DFT results

gas-phase reaction AsH2Ph → AsH + C6H6
functional: r2SCAN-D4//PBE0-D3(BJ)
remark: not checked against measurements
enthalpy of reaction at 298 K: 123.4 kJ/mol

gas-phase reaction InEt2(hmds) → InHEt(hmds) + C2H4, hmds: bis(trimethylsilyl)amido
functional: CCSD(T)//PBE0-D3(BJ)
remark: not checked against measurements
enthalpy of reaction at 298 K: 107.1 kJ/mol

the gas-phase reaction Mo(EtCp)2H2 → Mo(EtCp)2 + H2
functional: r2SCAN-D4//PBE0-D3(BJ)
remark: not checked against measurements
enthalpy of reaction at 298 K: 113.2 kJ/mol

the gas-phase reaction cyclo[C(CH(CH3)2)CH2CH2C(CH3)CHCH] → cyclo[C(C(CH3)2)CH2CHC(CH3)CHCH] + H2
functional: rev-vdW-DF2//PBE0-D3(BJ)
remark: not checked against measurements
enthalpy of reaction at 298 K: 85.2 kJ/mol

gas-phase reaction Zn(nPr)2 → ZnH(nPr) + propene
functional: CCSD(T)//PBE0-D3(BJ)
remark: not checked against measurements
enthalpy of reaction at 298 K: 100.9 kJ/mol

the gas-phase reaction CH3N(CH3)CCH → CH3NCCH + CH3
functional: PBE0-D3(BJ)
enthalpy of reaction at 298 K: 265.4 kJ/mol
reaction entropy change, ΔSr, at 298 K and 1 bar: 172 J/(mol K)

the gas-phase reaction Cr(Me-amd)3 + H2O → Cr(OH)(Me-amd)2 + HMe-amd, Me-amd: N,N'-dimethylacetamidinato
functional: PBE0-D3(BJ)
remark: not checked against measurements
enthalpy of reaction at 298 K: 63.8 kJ/mol
ΔS(298 K, 1 bar) for the reaction: 16 J/(mol K)

the gas-phase reaction Hf(CH3O)(MeCp)2(CH3) + Si(NH2)4 → Hf(NHSi(NH2)3)(MeCp)2(CH3) + CH3OH, second reactant: a molecular model of an amino group; surface modeled: silicon nitride
functional: PW6B95-D3(BJ)//ωB97X-D3(BJ)
remark: not checked against measurements
ΔH_rxn at 298 K: 54.9 kJ/mol

the gas-phase reaction SiH3(NMe2) + HF → SiH2F(NMe2) + H2
functional: r2SCAN-D4//PBE0-D3(BJ)
enthalpy of reaction at 298 K: -149.1 kJ/mol

gas-phase reaction PH2Cl → PH + HCl
functional: ωB97M(2)//PBE0-D3(BJ)
remark: not checked against measurements
enthalpy of reaction at 298 K: 218.0 kJ/mol

gas-phase reaction RuCp2 + H2 → RuCpH + CpH
functional: PBE0-D3(BJ)
remark: not checked against measurements
enthalpy of reaction at 298 K: 357.8 kJ/mol
ΔS(298 K, 1 bar) for the reaction: 100 J/(mol K)

gas-phase reaction Rh(EtCp)(cod) → Rh(cod) + EtCp, cod: 1,5-cyclooctadiene
functional: r2SCAN-D4//PBE0-D3(BJ)
remark: not checked against measurements
enthalpy of reaction at 298 K: 376.9 kJ/mol

the gas-phase reaction Hf(MeCp)2(CH3)2 + SiH3OH → Hf(OSiH3)(MeCp)2(CH3) + CH4, second reactant: a molecular model of a lone silanol, in its smallest model; surface modeled: silica
functional: PW6B95-D3(BJ)//ωB97X-D3(BJ)
remark: not checked against measurements
ΔH_rxn at 298 K: -199.8 kJ/mol

gas-phase reaction WOCl2 → WOCl + Cl
functional: CCSD(T)//PBE0-D3(BJ)
remark: a ground state's spin is unsure
enthalpy of reaction at 298 K: 440.8 kJ/mol

the gas-phase reaction Si3H8 → SiH3SiH + SiH4
functional: r2SCAN+rVV10//PBE0-D3(BJ)
enthalpy of reaction at 298 K: 246.0 kJ/mol

gas-phase reaction CH3CH2CH2CH3 → CH3CH2CH2 + CH3
functional: CCSD(T)//PBE0-D3(BJ)
remark: not checked against measurements
enthalpy of reaction at 298 K: 370.6 kJ/mol

gas-phase reaction Sb(NMe2)3 + HF → SbF(NMe2)2 + HNMe2
functional: CCSD(T)//PBE0-D3(BJ)
remark: not checked against measurements
enthalpy of reaction at 298 K: -57.7 kJ/mol

the gas-phase reaction GeCl4 + HF → GeFCl3 + HCl
functional: ωB97M(2)//PBE0-D3(BJ)
enthalpy of reaction at 298 K: 3.5 kJ/mol

the gas-phase reaction ScCl3 + NH3 → ScCl2(NH2) + HCl
functional: ωB97M-V//PBE0-D3(BJ) in PySCF
remark: not checked against measurements
enthalpy of reaction at 298 K: 86.1 kJ/mol

the gas-phase reaction NH2CH2CH2NH2 → CH2CHNH2 + NH3
functional: rev-vdW-DF2//PBE0-D3(BJ)
remark: not checked against measurements
enthalpy of reaction at 298 K: 22.5 kJ/mol

the gas-phase protolysis WF6 + N2H4 → W(NH2NH)F5 + HF
functional: PBE0-D3(BJ)//ωB97X-D3(BJ)
remark: the same calculation in ωB97M-V missed its lab check on transition metals' reaction enthalpies
ΔH_rxn at 298 K: 4.9 kJ/mol

gas-phase reaction Al(CH3CH(CH2)CH3)2(EtCp) → Al(CH3CH(CH2)CH3)(EtCp)(CH3) + CH3CHCH2
functional: PBE0-D3(BJ)
remark: not checked against measurements
enthalpy of reaction at 298 K: 91.1 kJ/mol
reaction entropy change, ΔSr, at 298 K and 1 bar: 194 J/(mol K)

the gas-phase reaction cyclo[CH(CH3)CH2CH2CH2CH2] → cyclo[C(CH3)CH2CH2CH2CH] + H2
functional: rev-vdW-DF2//PBE0-D3(BJ)
remark: not checked against measurements
enthalpy of reaction at 298 K: 91.0 kJ/mol

gas-phase ligand-exchange reaction NbF5 + SiH2Cl2 → NbClF4 + SiH2ClF
functional: r2SCAN-D4//ωB97X-D3(BJ)
remark: not checked against measurements
ΔH_rxn at 298 K: -16.3 kJ/mol

gas-phase reaction Ta(CH3)3Cl2 → Ta(CH3)2Cl2 + CH3
functional: r2SCAN+rVV10//PBE0-D3(BJ)
remark: not checked against measurements
enthalpy of reaction at 298 K: 238.7 kJ/mol

gas-phase reaction P(NEtMe)3 + NH3 → P(NH2)(NEtMe)2 + HNEtMe
functional: CCSD(T)//PBE0-D3(BJ)
remark: not checked against measurements
enthalpy of reaction at 298 K: 10.1 kJ/mol

vapor-phase ligand-transfer reaction Ir(acac)(CO)2 + SiH2Cl2 → IrH(CO)2 + SiHCl2OC(CH3)(CHC(CH3)(O)), acac: acetylacetonate
functional: PW6B95-D3(BJ)//ωB97X-D3(BJ)
remark: not checked against measurements
ΔH_rxn at 298 K: 105.9 kJ/mol

gas-phase reaction Al(Me-amd)Cl2 → Al(CH3NC(CH3)NCH2)Cl2 + H, Me-amd: N,N'-dimethylacetamidinate
functional: rev-vdW-DF2//PBE0-D3(BJ)
remark: not checked against measurements
enthalpy of reaction at 298 K: 355.4 kJ/mol

gas-phase reaction Al(CH3)2Cl + HI → Al(CH3)2I + HCl
functional: CCSD(T)//ωB97X-D3(BJ)
ΔH_rxn at 298 K: 10.9 kJ/mol

gas-phase ligand-exchange reaction RhCl(PF3)2 + BH3 → RhH(PF3)2 + BH2Cl
functional: r2SCAN-D4//ωB97X-D3(BJ)
remark: not checked against measurements
ΔH_rxn at 298 K: 4.4 kJ/mol

gas-phase reaction Sb(NEtMe)3 + H2O → Sb(NEtMe)2(OH) + HNEtMe
functional: r2SCAN-D4//PBE0-D3(BJ)
remark: not checked against measurements
enthalpy of reaction at 298 K: -32.9 kJ/mol

gas-phase reaction Al(CH3)BrCl → Al(CH3)Br + Cl
functional: ωB97M(2)//PBE0-D3(BJ)
remark: not checked against measurements
enthalpy of reaction at 298 K: 493.7 kJ/mol